[r2SCAN meta-GGA] RuPd₃Pt₁₂ (P4/mmm): main component Vzz of the EFG tensor at Ru = 2.02 ×10²¹ V/m², ηQ(Ru) = 0.00, magnitude of e²qQ/h at the Ru site = 22.4 MHz, highest Ru NQR frequency = 6.73 MHz
[r²SCAN+U shifted to the HSE06 gap] LaUTiO₆ (P3̄1c): refractive index for 589 nm light polarised normal to the c axis = 2.19, RI at 589 nm (along c) = 2.02
[r2SCAN meta-GGA] Mn₁₃Ge₂ (P1̄): atomic volume = 14.8 Å³/atom
[r2SCAN meta-GGA] PdAg₅Zn₆ (Immm): CIE L* = 92, CIELAB a* = 1, CIE b* = 35, C*ab = 35
[r2SCAN meta-GGA] CoPt₂Cu (R3̄m): magnitude of e²qQ/h at the Cu site = 11.5 MHz, highest Cu NQR frequency = 5.75 MHz
[r2SCAN meta-GGA] SrUO₄ (strontium uranate) (Pbcm): main component Vzz of the EFG tensor at Sr = -1.05 ×10²¹ V/m², ηQ(Sr) = 0.91, magnitude of e²qQ/h at the Sr site = 7.77 MHz, highest Sr NQR frequency = 1.20 MHz, main component Vzz of the EFG tensor at U = 53.0 ×10²¹ V/m², ηQ(U) = 0.41
[r2SCAN meta-GGA] Rb₃NaCa₂F₉ (P3̄m1): average Bader volume per Rb atom = 26.4 Å^3, average Bader volume per Na atom = 7.5 Å^3, average Bader volume per Ca atom = 11.1 Å^3, average Bader volume per F atom = 17.1 Å^3
[r2SCAN meta-GGA] La5Ni2Ag (I4/mcm): B = 42.9 GPa
[r2SCAN meta-GGA] HfZr3Pd12 (P4/mmm): average interband ε₂ between 800 and 2500 nm = 12
[r2SCAN meta-GGA] Cs2AgLuF6 (Fm-3m): conduction-band effective mass = 0.53 m_0
[r²SCAN+rVV10] C₇H₆N₄O₄ (P1̄): NN H–N separation = 1.01 angstrom, NN C–H separation = 1.08 angstrom, NN O–N separation = 1.23 angstrom, N–N nearest-neighbor distance = 1.30 angstrom, C–C nearest-neighbor distance = 1.37 angstrom
[r²SCAN+rVV10 shifted to the HSE06 gap] K2CeCdS4 (P2/m): refractive index n (λ → ∞) = 2.30, electronic contribution to the dielectric constant = 5.29, real refractive index (589 nm) = 2.57, Δn(λ → ∞) = 0.221, birefringence value (Δn) at λ = 589 nm = 0.419, direct absorption onset at α = 1 μm⁻¹ = 2.23 eV
[r2SCAN meta-GGA] Ti₄Co₅Ga (P4/mmm): unscreened Drude plasma frequency ħω_p = 3.70 eV, smallest eigenvalue of the unscreened plasma frequency tensor = 2.87 eV, lowest plasmon energy = 16.12 eV, solar absorptance αs (opaque) = 48 %, fraction of daylight transmitted by a 10-nm-thick film = 19 %, bandwidth of hyperbolic dispersion = 0.00 eV
[r²SCAN+rVV10] Sr3Pd2Sb4 (C2/m): 4d orbital population per Pd atom (occupied states) = 9.5, EF-referenced center of mass of the occupied Pd 4d partial DOS = -2.88 eV, 5s orbital population per Sb atom (occupied states) = 1.7, EF-referenced center of mass of the occupied Sb 5s partial DOS = -9.52 eV, 5p orbital population per Sb atom (occupied states) = 4.0, EF-referenced center of mass of the occupied Sb 5p partial DOS = -2.74 eV
[r2SCAN meta-GGA] Mg₈AgZn₂ (C2/m): C11 = 76.0 GPa, C12 = 20.4 GPa, C13 = 31.5 GPa, C22 = 94.5 GPa, C23 = 35.0 GPa, C33 = 89.6 GPa
[r2SCAN meta-GGA] YNiCuSi₂ (I4̄m2): bulk modulus B0 = 137 GPa
[r²SCAN+U] Li₄Y₃VO₈ (C2): energy above the hull (EAH) = 64 meV per atom, density = 4.20 g cm⁻³
[r2SCAN meta-GGA] Sc₄CoRh₂Ga (R3̄m): main component Vzz of the EFG tensor at Ga = -0.80 ×10²¹ V/m², ηQ(Ga) = 0.00, magnitude of e²qQ/h at the Ga site = 3.29 MHz, highest Ga NQR frequency = 1.65 MHz
[r²SCAN+U] BaYCuFeO₅ (P4mm): maximum local spin magnetic moment μ_spin within a sphere = 3.71 μ_B
[r2SCAN meta-GGA] La4Sn2O (I4/mmm): 5d orbital population per La atom (occupied states) = 1.9, EF-referenced center of mass of the occupied La 5d partial DOS = -1.95 eV, 4f orbital population per La atom (occupied states) = 0.2, EF-referenced center of mass of the occupied La 4f partial DOS = -2.02 eV, 5s orbital population per Sn atom (occupied states) = 1.4, EF-referenced center of mass of the occupied Sn 5s partial DOS = -6.93 eV
[r²SCAN+rVV10] CmAtBr₂ (C2/m): total magnetic moment = 0.00 μB per formula unit
[r2SCAN meta-GGA] HgRh2S4 (Fd-3m): average Bader volume per Hg atom = 24.7 Å^3, average Bader volume per Rh atom = 14.3 Å^3, average Bader volume per S atom = 19.9 Å^3
[r²SCAN shifted to the HSE06 gap] SrMgSF2 (P4mm): direct absorption onset at α = 1 μm⁻¹ = 4.63 eV, theoretical excess of the optical onset over the energy gap = 0.07 eV, direct absorption onset at α = 10 μm⁻¹ = 5.31 eV, α_dir(589 nm) = 0.00 per μm, photovoltaic efficiency limit of a 0.5 μm film from direct optical transitions = 0.0 %
[r²SCAN+rVV10] C₂H₆BaN₈O₄ (C2/c): energy offset between the first and second valence bands = 0.00 eV